compound; symmetry; case; theory; remark; surface energy [J/m²]; measured
CdO; Fm-3m; (001) surface, 7.1 Å film; DFT (LDA); doubtful: it includes the strain energy of another functional's geometry; 0.9; CdO (Fm-3m): mean surface energy 0.5 J/m² (rough surface enthalpy from heat of dissolution of powder, heat of solution calorimetry)